| formula | symmetry | system | theory | result |
|---|---|---|---|---|
| tetragonal NbTiSb(1 0 0) surface | I4mm | 3.5 Å film | PBEsol | density of states within about 0.2 eV of the Fermi level 1.174 states/eV per atom |
| Mn3Pt2Ni5 | Pmmm | (110) surface, 4.2 Å film | HSE03 | density of states within about 0.2 eV of the Fermi level 0.283 states/eV per atom; spin polarisation near the Fermi level -15.80 %; largest spin moment on one atom 4.217 μB |
| BaSr | Fd-3m | (311) surface, 11.5 Å film | MS1 | density of states within about 0.2 eV of the Fermi level 1.574 states/eV per atom |
| Al4CoTi | - | film with its surfaces parallel to the (010) planes, about 10 Å thick (on the ordered crystal's own axes) | LDA | density of states within about 0.2 eV of the Fermi level 0.680 states/eV per atom |